With HSE06 hybrid DFT, we obtain for La₃Ni₂N₃Sb₂ (space group No. 139) an average DOS within approximately ±0.4 eV of the Fermi level of 0.190 states/eV per atom.